Task: estimate the r2SCAN on r2SCAN+rVV10 geometries result for a surface N atom (bonded to 2 Si, and to Al of the adsorbate; 0.2 Å below the adsorbate-free surface's top heavy atom; N-Si 1.68 to 1.70 Å, N-adsorbate Al 1.98 Å) beside the adsorbed product of the step AlMe2(OiPr) → AlMe(OiPr)* + Me* on pristine (0001) facet of β-phase Si₃N₄ (surface coverage 0.67 nm⁻²) (remark: the surface is metastable, as it has a lower form; the product may have lower forms).
Answer: Q_Bader of N (ground state) -2.29 e and Bader charge on core-ionised N, counting the hole's positive charge -1.70 e